We ran r²SCAN on the (001) surface of Au2InSn (space group Pmmn) (ending in In over 2 Au) and found that its surface energy per unit area is 0.7 J m⁻².

We ran r²SCAN on a (10-10)-oriented V2GaC MAX phase surface (V2Ga termination above 2 C) and found that its surface energy per unit area is 3.1 J m⁻².

When a (010)-oriented orthorhombic Mg3HgS4 surface (space group Pmn2_1) (MgHgS2 termination above Mg2S2) is calculated with r²SCAN, the surface energy per unit area is 0.5 J m⁻².

When the (010) surface of CaCoSi2O6 (space group C2/c) (ending in half a plane of O over Ca) is calculated with r2SCAN+U, the surface energy per unit area is 1.0 J m⁻².

We ran r²SCAN on a (10-10)-oriented trigonal Hf2ZrC3 surface (space group P-3m1) (a half layer of ZrC termination above HfC) and found that its surface energy per unit area is 3.5 J m⁻².

We ran r²SCAN on a (101)-oriented double perovskite Sr2MgReO6 surface (a half layer of Mg termination above O) and found that its surface energy per unit area is 1.3 J m⁻².

When the (001) surface of Cu2WO4 (space group P-1) (ending in half a plane of Cu over CuO) is calculated with r²SCAN, the surface energy per unit area is 0.3 J m⁻².

We ran r²SCAN on the (01-12) surface of huntite (CaMg3(CO3)4) (a half layer of O termination above MgC, a half layer of O and O) and found that its surface energy per unit area is 0.8 J m⁻².